Computed values

Within rev-vdW-DF2, the reaction Al(CH3)2(Cp)* → Al(CH3)2* + (Cp)* on Al/Cu-terminated θ-CuAl2(101) (remark: this method puts whole depositions too far uphill) is found to have a reaction energy (each species adsorbed separately) of -0.06 eV.

Within optB88-vdW//rev-vdW-DF2, the reaction H2O* + O* → 2 OH* on Al/Cu-terminated η2-CuAl(001) (axes b < c < a) (remark: not checked against measurements) is found to have a reaction energy (each species adsorbed separately) of -0.86 eV.

Within ωB97M-V//r²SCAN+rVV10, the reaction GaCl3(g) + NH2* → NH(GaCl2)* + HCl(g) (exchange with a surface group; the two bonds swap partners) at a surface Al atom on otherwise H-covered AlN(0001) (H on three top atoms in four, a neighbouring Al bears H, 1.00 nm² cell) (remark: not checked against measurements; the surface rearranged as it relaxed) is found to have a reaction energy (from the separated reactants to the separated products) of -0.67 eV.

Within rev-vdW-DF2, scission of Al(C2H5)F2* into AlF2* and C2H5* on Al-terminated ZrAl3 (110) in the D0₂₃ (ZrAl3-type) structure (remark: this method puts whole depositions too far uphill) is found to have a reaction energy (each species adsorbed separately) of 0.45 eV.